Computed values

At the ωB97M-V//ωB97X-D3(BJ) level, gaseous BMe2(OiPr) (name: isopropoxydimethylborane) (remark: not checked against measurements) shows a first vertical ionization energy of 10.16 eV and an adiabatic IP of 9.36 eV. According to CCSD(T)//ωB97X-D3(BJ), gaseous Ni(OMe)2 (name: dimethoxonickel) (remark: not checked against measurements) has a first vertical ionization energy of 9.48 eV, an electron affinity at the fixed neutral geometry of 1.28 eV, an AEA of 1.60 eV and a vertical electron detachment energy of the anion of 2.00 eV. According to B2GP-PLYP-D3(BJ)//ωB97X-D3(BJ), gaseous Ta(NEtMe)2 (name: bis(ethylmethylamido)tantalum) (remark: not checked against measurements) has a first vertical ionization energy of 5.65 eV. At the B2GP-PLYP-D3(BJ)//ωB97X-D3(BJ) level, gaseous IrMe (name: methyliridium) (remark: not checked against measurements) shows a first vertical ionization energy of 8.37 eV and an adiabatic IP of 8.34 eV. According to r2SCAN-D4//ωB97X-D3(BJ), gaseous Ta(NtBu) (name: (tert-butylimido)tantalum) (remark: not checked against measurements) has a first vertical ionization energy of 6.60 eV, an electron affinity at the fixed neutral geometry of 0.52 eV, an AEA of 0.63 eV and a vertical electron detachment energy of the anion of 0.63 eV. According to ωB97M-V//ωB97X-D3(BJ), gaseous VCl3(SH) (name: trichloro(sulfanyl)vanadium) (remark: not checked against measurements; unsure, as CCSD(T) disagrees) has a first vertical ionization energy of 9.46 eV, an adiabatic IP of 9.26 eV, an electron affinity at the fixed neutral geometry of 3.38 eV, an AEA of 3.93 eV and a vertical electron detachment energy of the anion of 4.32 eV. At the ωB97M-V//ωB97X-D3(BJ) level, gaseous AlCl2(OSiMe3) (name: dichloro(trimethylsiloxo)aluminium) (remark: not checked against measurements) shows a first vertical ionization energy of 10.42 eV, an adiabatic IP of 9.35 eV, an AEA of 0.92 eV and a vertical electron detachment energy of the anion of 2.34 eV. According to PBE0-D3(BJ)//ωB97X-D3(BJ), gaseous SiH3(CH2tBu) (name: (neopentyl)silane) (remark: not checked against measurements) has a first vertical ionization energy of 10.16 eV and an adiabatic IP of 9.25 eV.